Computed values

Formula & System & Theory & Remark & Surface-normal component of the infrared intensity per cell [km/mol] \\
\hline
SiO2(101) (α-cristobalite, 4.9 single silanols/nm²) & band of the free O-H stretch of hydrogen-bonded OH2 bonded to La (one mode per cell) at the reacting site after the step La-O-H* + Hf(NMe2)4 → La-O-Hf(NMe2)3* + HNMe2 (earlier: LaCp3 binds at O-H and loses Cp as CpH, then H2O replaces the grafted group's Cp with OH, releasing CpH (twice)), in-plane cell area of 1.6 nm² & PBEsol & not checked against measurements; another conformer than in r2SCAN+rVV10; other bonds also changed, which the equation doesn't show; the product may have lower forms & 19 \\